Simulation summary

formula	case	method	remark	result
amorphous In-Ga-Zn oxide (In:Ga:Zn = 10:1:1)	In atom (neighbours O at 2.11, 2.12, 2.22, 2.35 and 2.37 Å; H at 1.94 Å; nearest metal In at 3.29 Å; 1.94 Å from the defect) at an O vacancy holding one H (charge +1; as H on metal; the missing O was bonded to 3 In; nearest metals In at 1.9 Å, In at 2.2 Å, In at 2.8 Å, In at 3.3 Å and In at 3.6 Å)	HSE06 ΔSCF on r2SCAN geometries	not checked against measurements; a learned potential made the glass; without the cell's charged background, about 0.2 eV higher per unit of positive charge	In 3d chemical shift in binding energy, referenced to the average of all In sites in the defect-free film 0.24 eV
amorphous InGaZnO4 of low density (4.75 g/cm³)	In atom (with a share of the trapped electrons; neighbours O at 2.09, 2.13, 2.22 and 2.23 Å; nearest metal In at 2.72 Å; 3.64 Å from the defect) at interstitial H (charge -1; as a hydroxyl; nearest metals Ga at 2.4 Å, Zn at 2.6 Å, In at 2.8 Å, Zn at 3.3 Å and Zn at 3.4 Å)	LAK ΔSCF on r2SCAN geometries	not checked against measurements; a learned potential made the glass; metals trap two of the electrons, and in HSE06 such forms are almost never as stable as charge +1; includes a lasting rearrangement of the glass; without the cell's charged background, about 0.2 eV higher per unit of positive charge	In 3d chemical shift in binding energy, referenced to the average of all In sites in the defect-free film -0.68 eV
non-crystalline In–Ga–Zn oxide with [In]:[Ga]:[Zn] = 2:1:1	In atom (neighbours O at 2.08, 2.17, 2.23 and 2.24 Å; H at 1.87 Å; nearest metal Zn at 3.32 Å; 1.87 Å from the defect) at an O vacancy holding one H (charge +1; as H on metal; the missing O was bonded to 2 In and 1 Ga; nearest metals In at 2.1 Å, In at 2.4 Å, Zn at 2.6 Å, Ga at 2.7 Å and Zn at 3.1 Å)	HSE06 ΔSCF on r2SCAN geometries	not checked against measurements; a learned potential made the glass; without the cell's charged background, about 0.2 eV higher per unit of positive charge	In 3d chemical shift in binding energy, referenced to the average of all In sites in the defect-free film 0.37 eV
amorphous In-Ga-Zn oxide (In:Ga:Zn = 4:2:3)	In atom (neighbours O at 2.03, 2.16, 2.28, 2.34 and 2.38 Å; H at 1.87 Å; nearest metal In at 3.17 Å; 1.87 Å from the defect) at interstitial H (charge -1; as H on metal; nearest metals In at 1.9 Å, In at 1.9 Å, Ga at 2.8 Å, Ga at 2.9 Å and In at 3.2 Å)	HSE06 ΔSCF on r2SCAN geometries	not checked against measurements; a learned potential made the glass; usually not the lowest form at this charge; without the cell's charged background, about 0.2 eV higher per unit of positive charge	In 3d chemical shift in binding energy, referenced to the average of all In sites in the defect-free film 0.06 eV
non-crystalline In–Ga–Zn oxide with [In]:[Ga]:[Zn] = 5:1:3	In atom (with a share of the trapped electrons; neighbours O at 2.03, 2.23, 2.25, 2.25 and 2.30 Å; nearest metal Zn at 2.79 Å; 2.03 Å from the defect) at an O vacancy (charge 0; the missing O was bonded to 3 In and 1 Zn; nearest metals Zn at 1.6 Å, In at 2.0 Å, In at 2.2 Å, In at 2.4 Å and In at 3.6 Å)	r2SCAN ΔSCF	not checked against measurements; a learned potential made the glass; it may ionize in a larger cell	In 3d chemical shift in binding energy, referenced to the average of all In sites in the defect-free film -0.69 eV
ZB InP	defect pair of hydrogen at an interstitial site and hydrogen at an interstitial site, charge 0, atom: In with 4 P at 2.54 to 2.59 Å, 2.4 Å from the defect	HSE06 ΔSCF on r2SCAN geometries	such values missed their lab check, which had only other elements; one k-point can split like atoms by about 0.3 eV	In 3d binding energy shift with respect to the pristine bulk 0.01 eV
glassy In$_2$O$_3$	In atom (with a share of the trapped electrons; neighbours O at 2.07, 2.12, 2.20, 2.39 and 2.51 Å; nearest metal In at 2.87 Å; 1.84 Å from the defect) at an O vacancy (charge 0; the missing O was bonded to 4 In; nearest metals In at 1.6 Å, In at 1.8 Å, In at 2.2 Å, In at 2.5 Å and In at 3.6 Å)	r2SCAN ΔSCF	not checked against measurements; a learned potential made the glass	In 3d chemical shift in binding energy, referenced to the average of all In sites in the defect-free film -0.24 eV
amorphous In-Ga-Zn oxide (In:Ga:Zn = 2:1:2)	In atom (neighbours O at 2.10, 2.13, 2.13, 2.14 and 2.15 Å; nearest metal Zn at 2.97 Å), defect-free, quenched sample 3	HSE06 ΔSCF on r2SCAN geometries	not checked against measurements; a learned potential made the glass	In 3d chemical shift in binding energy, referenced to the average of all In sites in the defect-free film -0.25 eV